Compound; Symmetry; Case; Method; Remark; Result
electron-impact fragmentation of HfH2F gas into the cation HfHF⁺ and the atomic anion H⁻; -; -; ωB97M-V//ωB97X-D3(BJ); "not checked against measurements; a structure keeps a stray imaginary mode"; 0 K thermochemical threshold energy 9.62 eV
cation-codoped polar orthorhombic ZrO2 containing Y (12.5% of cation sites) and W (6.25% of cation sites); -; unstressed, disorder represented by a single Zr26Y4W2O64 quasirandom cell; GGA-PBEsol; not checked against measurements; "bulk modulus K (VRH) 182 GPa; polycrystalline shear modulus in the Hill approximation 91 GPa"
cubic wolfram (W); Im-3m, No. 229; phosphorus on the tungsten sublattice at the γ_us configuration for (110) slip by 1/2[1-11]; r²SCAN; -; "net atomic charge of P from Bader analysis, site nearest the fault plane -0.98 e; distance between phosphorus and its closest atom, for P on the site nearest the fault plane 2.61 Å; Bader charge on P in the bulk-like region far from the fault -0.93 e; distance between P and its closest neighboring atom, far from the fault 2.714 Å; ΔV_rel at a site remote from the fault plane -4.0 Å³"
hexagonal dipalladium silicide (Pd2Si); P-62m, No. 189; silicon-on-palladium-site plus palladium monovacancy pair; r²SCAN; "this method missed its lab check on diffusion in compounds; its lowest form is 2 × Pd vacancy plus Si interstitial; a lower path may exist; the crystal distorts easily, so it may depend on the cell"; "basal-plane migration energy 1.00 eV; E_m (⊥ c) from the lowest metastable minimum on the path 0.90 eV; E_TS for migration within the ab plane, with the unreconstructed defect as the energy zero 0.55 eV"
gas-phase dissociation Co(SiCl3)⁺ (rearranged) → Co + SiCl3⁺; -; -; ωB97M-V//ωB97X-D3(BJ); "not checked against measurements; a ground state's spin is unsure"; fragmentation energy at 0 K 2.61 eV
elemental silicon (Si); -; Te(Si)-S(Si), charge 0, atom: Te with 3 Si at 2.57 Å and 1 S at 3.21 Å, part of the defect; r²SCAN ΔSCF; "such values missed their lab check, which had only other elements; one k-point can split like atoms by about 0.3 eV; less sure, as charge may have moved towards the hole"; "Te 3d core-level binding energy shift relative to substitutional Te on the Si site in charge state +2 -1.67 eV; final-state relaxation contribution to the Te 3d BE shift (reference: Te on the Si sublattice at charge +2) -0.03 eV"
CaPd5; P6/mmm; -; RPBE; not checked against measurements; "total Fermi surface area, summed over both spins 30.7 Å⁻²; ⟨v_F⟩ 4.39 ×10⁵ m/s; N(E_F) 0.993 states/(eV atom)"
amorphous Si3N4 with surface densities of 4.3 NH2 and 4.3 NH per nm²; -; "reaction N-H* + Mo(NtBu)2(NMe2)2 → N-Mo(NtBu)2(NMe2)* + HNMe2 (Mo(NtBu)2(NMe2)2 = bis(tert-butylimido)bis(dimethylamido)molybdenum) at a full inhibitor layer of butanal (bound by butanal → C4H8O*; 0.9 per nm²), lateral cell area 1.16 nm², under 10 Pa of gas"; transition-state theory on optB88-vdW//r²SCAN+rVV10; "not checked against measurements; crowded by its periodic images; its edge-sharing tetrahedra may be unusually reactive; one patch of a glass that a learned potential made; the slab has a lower form; with estimated vibrations"; "log10 of the net rate per site in s⁻¹ at 150 °C, for this reaction in the absence of competing ones 1.5; log10 of the net rate per site in s⁻¹ at 250 °C, for this reaction in the absence of competing ones 2.2; log10 of the net rate per site in s⁻¹ at 350 °C, for this reaction in the absence of competing ones 1.2"
Sn on In's site in free-standing monolayer InSe; -; -; HSE; such values missed their lab check; "(0/+) CTL above the VBM 1.72 eV; (0/+) CTL below the CBM 0.55 eV; absolute (+1/0) transition level (vacuum level = 0) -4.71 eV; (−/0) CTL above the VBM 2.14 eV; (−/0) CTL below the CBM 0.13 eV; absolute (0/-1) transition level (vacuum level = 0) -4.30 eV"
SOCl2 on the Ru(0001) surface covered by one monolayer of H occupying fcc threefold hollows; -; molecular adsorption, coverage 0.99 nm⁻²; rev-vdW-DF2; not checked against measurements; adsorption energy, negative when adsorption is favourable -0.35 eV
amorphous In-Zn-O with In:Zn = 1:3; -; "Zn atom (bonded to 4 O; 3.48 Å from the defect) at interstitial H (charge -1; as H on metal; nearest metals Zn at 1.7 Å, Zn at 1.7 Å, In at 2.6 Å, Zn at 2.8 Å and Zn at 3.0 Å)"; r²SCAN; "such values missed their lab check; a learned potential made the glass; usually not the lowest form at this charge; includes a lasting rearrangement of the glass"; "⁶⁷Zn quadrupole coupling C_Q (eQV_zz/h) 14.5 MHz; asymmetry η_Q of the quadrupole coupling tensor 0.60"
the reaction CH3OH* → CH2OH* + H* on Al-terminated θ-CuAl2(001); -; -; r²SCAN+rVV10//rev-vdW-DF2; not checked against measurements; reaction energy at infinite separation of the adsorbed species 0.40 eV
pair of neutral Be and Sb atoms in vacuum; -; lowest-energy electronic solution found; scalar-relativistic r²SCAN; -; "E(next) − E(lowest) for the electron configurations found at R = 0.6 Å 0.39 eV; E(next) − E(lowest) for the electron configurations found at R = 0.7 Å 0.14 eV; E(next) − E(lowest) for the electron configurations found at R = 0.8 Å 0.74 eV; E(next) − E(lowest) for the electron configurations found at R = 1.2 Å 0.93 eV; E(next) − E(lowest) for the electron configurations found at R = 1.3 Å 0.55 eV; E(next) − E(lowest) for the electron configurations found at R = 1.4 Å 0.13 eV"
low-density amorphous InGaZnO4 (5.53 g/cm³); -; Ga atom (bonded to 5 O at 1.83 to 2.04 Å), quenched structure 7, no defects; r²SCAN with semicore states; "such values missed their lab check; a learned potential made the glass"; ⁷¹Ga quadrupolar coupling constant C_Q 14.8 MHz
sublimation 1/2 Hf2(C6H15NSi)2(NMe2)4(s) → HfC10H27N3Si(g) (C6H15NSi has SMILES CC(C)(C)[Si](C)(C)[N-2]); -; P21/c phase, molecular solid, 2 formula units in each primitive cell; r²SCAN+rVV10//rev-vdW-DF2; the same calculation in rev-vdW-DF2 missed its lab check on differences between like compounds; "magnitude of the static lattice energy (vibrations neglected) 366.1 kJ mol⁻¹; enthalpy of sublimation at 298 K, estimated as the static sublimation energy minus 2RT 361.2 kJ mol⁻¹"
Si nitride Si-N bond cleavage by H3PO4 + H3O⁺ (Si(NH2)3-N(SiH3)2 cluster, water as solvent); -; 3 extra explicit H2O, [preassociated etchant] = 1 M, associative mechanism; r²SCAN-D4/SMD//B3LYP-D4; "this method missed its lab check; in ωB97M-V/SMD it lies below a neighboring minimum, so is no barrier from that side"; "ΔG‡(TS2, H transfer) measured from the separated reactants at 25 °C -95.5 kJ mol⁻¹; ΔG_TS4 relative to the sum of the isolated reactants (H transfer, T = 25 °C) -131.0 kJ mol⁻¹"
Si at the Σ11 (113)[1-10] symmetric tilt grain boundary in bcc Mo; -; Γ = 1/0.99 atoms/nm²; r²SCAN; this method missed its lab check; E_seg at the most favorable segregation site, relative to a substitutional site in bulk Mo (negative if bound) -1.39 eV
rutile TiO2 with 2 P for Ti and 2 N for O in 8 formula units; -; lowest arrangement found, stress-free, space group C2; HSE06 on r²SCAN+rVV10 geometries; "not checked against measurements; the rutile cell is partly reconstructed"; theoretical VBM–CBM gap 3.68 eV
amorphous indium gallium zinc oxide with an atomic ratio of In:Ga:Zn = 2:3:1; -; "Ga atom (neighbours O at 1.80, 1.85, 1.89 and 1.89 Å; nearest metal Ga at 2.91 Å; 2.92 Å from the defect) at interstitial H (charge +1; as a hydroxyl; nearest metals Ga at 2.6 Å, Zn at 2.6 Å, Ga at 2.6 Å, Ga at 2.9 Å and Ga at 3.3 Å)"; r²SCAN; "not checked against measurements; a learned potential made the glass; without the cell's charged background, about 0.2 eV higher per unit of positive charge; with the core hole its sign may differ"; "initial-state Ga 1s core-level binding energy shift relative to the Ga average in the defect-free film 0.51 eV; change in the atom's initial-state Ga 1s binding energy on introducing the defect 0.43 eV"
cubic ruthenium monoaluminide (RuAl); Pm-3m, No. 221; ruthenium-on-aluminum-site plus aluminum monovacancy pair; r²SCAN; "this method missed its lab check on diffusion in compounds; its lowest form is Ru vacancy plus 2 × Ru on Al's site; uses lower magnetic states in which it wasn't relaxed"; effective defect formation energy in the stoichiometric compound at 300 °C 3.10 eV
aqueous-phase reaction [Ni(H2O)6]²⁺ + C2H8N2 → [Ni(C2H8N2)(H2O)4]²⁺ + 2 H2O; -; ligand, in any protonation state: ethylenediamine; r²SCAN-D4/SMD//B3LYP-D4 with no outer waters; "the same calculation in ωB97M-V/SMD missed its lab check; the method's mean absolute error on like measurements is 8.8 log units"; lg K for complex formation at 25 °C 14.2
beta-moly disilicide; P6_222, No. 180; Cl(Si); HSE; this charge state isn't settled; "distance between Cl and its nearest neighbor Mo in the +1 charge state 2.38 Å; off-centre displacement of the Cl atom at charge +1 0.33 Å; distance between Cl and its nearest neighbor Mo in the -1 charge state 2.42 Å; off-centre displacement of the Cl atom at charge -1 0.34 Å; distance between Cl and its nearest neighbor Mo in the -3 charge state 2.35 Å; off-centre displacement of the Cl atom at charge -3 0.34 Å"
aqueous-phase silicon–oxygen bond scission by HF with H3O⁺ participation in silicon oxynitride modeled as the Si(OSiH3)2(NH2)-OSiH3 cluster; -; 3 extra explicit H2O, [preassociated etchant] = 1 M, associative mechanism; ωB97M-V/C-PCM//B3LYP-D4; this method missed its lab check; "Gibbs free energy of the fourth transition state (Si-O bond cleavage) relative to the separated reactants at 25 °C -19.1 kJ mol⁻¹; Gibbs free energy of the product complex relative to the separated reactants at 25 °C -28.2 kJ mol⁻¹"
amorphous SiO2 with 4.1 OH groups/nm²; -; "surface O atom (bonded to Si, and to W of the adsorbate; accepting an H bond from O; 0.6 Å below the adsorbate-free surface's top heavy atom) beside the adsorbed product of the step O-H* + O-W(NtBu)2(NMe2)* → (O)2W(NtBu)2* + HNMe2 (earlier: W(NtBu)2(NMe2)2 binds at O-H and loses NMe2 as HNMe2), surface concentration Γ = 0.69 nm⁻²"; r²SCAN+rVV10; "one small patch, and a learned potential made the glass; the surface is metastable, as it has a lower form; the product may have lower forms"; "d(O–Si) 1.63 Å; bond length between surface O and adsorbate W 1.96 Å; H···A contact length of the accepted hydrogen bond (D = O) 2.05 Å"
gaseous CBr3I; -; name: tribromoiodomethane; binary-encounter-Bethe (BEB) theory on Hartree-Fock orbitals with an ωB97M-V threshold; not checked against measurements; "electron-impact TICS at 10 eV 0.164 Å²; electron-impact TICS at 12 eV 1.29 Å²; electron-impact TICS at 15 eV 4.31 Å²; electron-impact TICS at 20 eV 8.95 Å²; electron-impact TICS at 30 eV 14.4 Å²; electron-impact TICS at 50 eV 18.1 Å²"
Ge(100)-(2×1):H with one H per dimer Ge; -; ordered monolayer of the alkene C10H20 (Ge-H* + R-CH=CH2 → Ge-CH2CH2R*, R = octyl), areal density 3.13 nm⁻², 1-molecule supercell; r²SCAN+rVV10 on rev-vdW-DF2 geometries; "this kind of calculation missed its lab check; such changes were mostly too negative"; ΔΦ (vacuum level shift, no band bending) -0.67 eV
β-ZrF4 (100) facet; -; reaction ZrH2* + F* + SiH4(g) → ZrH3* + SiH3F(g) at a top Zr atom (originally bonded to 6 F), simulation cell with a 1.54 nm² cross-section parallel to the surface; rev-vdW-DF2//r²SCAN+rVV10; not checked against measurements; ligand uptake energy (negative = exothermic) 1.06 eV
abstraction reaction SiH3N(CH3)2 + NH2 → SiH2N(CH3)2 + NH3 in the gas phase; -; -; transition-state theory with Eckart tunneling on CCSD(T)//ωB97X-D3(BJ); this method's rates of abstraction were about tenfold off measurements; "log10 of the high-pressure-limit rate constant (cm³ molecule⁻¹ s⁻¹) at 100 °C -15.6; log10 of the high-pressure-limit rate constant (cm³ molecule⁻¹ s⁻¹) at 200 °C -15.0; log10 of the high-pressure-limit rate constant (cm³ molecule⁻¹ s⁻¹) at 300 °C -14.7; log10 of the high-pressure-limit rate constant (cm³ molecule⁻¹ s⁻¹) at 400 °C -14.4"
gaseous Ni(acnac)2; -; acnac: 4-methylamino-3-penten-2-onato; ωB97M-V//PBE0-D3(BJ); a ground state's spin is unsure; singlet energy relative to the triplet 3.1 kJ mol⁻¹
gaseous SeO(OH)2⁺; -; doublet, cation of: dihydroxooxoselenium; ωB97X-D3(BJ); -; "min. Hirshfeld spin pop. per OH ligand 0.02; highest Hirshfeld spin population ρ_spin on a single OH ligand 0.04"
MgO with a hydroxylated (111) face carrying bridging OH at an areal density of 13.1 nm⁻²; -; "surface O atom (bonded to H and 3 Mg, and to Al of the adsorbate; donating 2 H bonds to O; 0.3 Å above the adsorbate-free surface's top heavy atom) beside intact adsorbed AlMe2Cl, surface concentration Γ = 1.09 nm⁻²"; r²SCAN on r²SCAN+rVV10 geometries; -; "net Bader charge of the oxygen atom in the ground state -1.55 e; Q_Bader of O (final state, incl. core-hole charge) -0.97 e"
freestanding (11-20)-oriented film of wurtzite AlN (P63mc, 10 cation layers thick); -; after adsorption of 1 HCl per 27 Å² on each of the two surfaces; r²SCAN on r²SCAN+rVV10 geometries; "not checked against measurements; sensitive to the arrangement of H"; magnitude of the vacuum-level step across the film 0.00 eV